Computed values

With PET-OMat-S (machine-learned potential), we obtain for HfZr2VO8 (P-4m2) a lowest q = 0 optical phonon frequency ν_opt (minus sign if imaginary) of -104.5 cm^-1.
With PET-MAD-S 1.6 (machine-learned potential), we obtain for TiPtSi2 (P2_1/m) (+1.5% biaxial strain in the (001) plane) (remark: doubtful: it relaxed to a cell whose proportions differ from the given one's by over 8%) a cell volume per atom of 16.4 Å³/atom.